When hole carriers in Ba1 Hf1 O9 Si3 in P$\bar{6}$c2 is calculated with r2SCAN + SOC, the S at carrier concentration 1e+18 cm⁻³ and T = 300 K is 703 μV/K, the S at carrier concentration 1e+19 cm⁻³ and T = 300 K is 504 μV/K, the S at carrier concentration 1e+20 cm⁻³ and T = 300 K is 306 μV/K and the S at carrier concentration 1e+21 cm⁻³ and T = 300 K is 114 μV/K.
We ran r2SCAN + SOC on CB electrons in Ba2 Se2 Te1 in I4/mmm and found that its S at carrier concentration 1e+18 cm⁻³ and T = 300 K is -478 μV/K, its S at carrier concentration 1e+19 cm⁻³ and T = 300 K is -285 μV/K, its S at carrier concentration 1e+20 cm⁻³ and T = 300 K is -126 μV/K and its S at carrier concentration 1e+21 cm⁻³ and T = 300 K is -37 μV/K.
We ran r2SCAN + SOC on hole carriers in Ba1 In4 Ir1 in Pmma (remark: The undoped crystal's own electrons and holes change the coefficient by 10 μV/K or more up to 10²⁰ per cm³ at 300 K, up to 10²¹ at 600 K and up to 10²¹ at 900 K, and the second set's often at heavier doping and lower temperature too. Those values hang on the overlap, and on giving electrons and holes the same relaxation time. HSE06 gives these bands no gap) and found that its S at carrier concentration 1e+18 cm⁻³ and T = 300 K is 7 μV/K, its S at carrier concentration 1e+19 cm⁻³ and T = 300 K is 7 μV/K, its S at carrier concentration 1e+20 cm⁻³ and T = 300 K is 7 μV/K and its S at carrier concentration 1e+21 cm⁻³ and T = 300 K is 6 μV/K.
When hole carriers in Pt1 S4 Sn1 in C2/m is calculated with HSE06 + SOC, the S at carrier concentration 1e+18 cm⁻³ and T = 300 K is 524 μV/K, the S at carrier concentration 1e+19 cm⁻³ and T = 300 K is 327 μV/K, the S at carrier concentration 1e+20 cm⁻³ and T = 300 K is 148 μV/K and the S at carrier concentration 1e+21 cm⁻³ and T = 300 K is 40 μV/K.